Simulation summary

A F-for-Cl substitution in KLiPdCl6 [P312, no. 149] (1/36 substitution) was studied in PBEsol, where its calculated widest band gap in the vicinity of the Fermi level equals 1.408 eV and its calculated energy separation between the highest filled and lowest empty states equals 1.408 eV.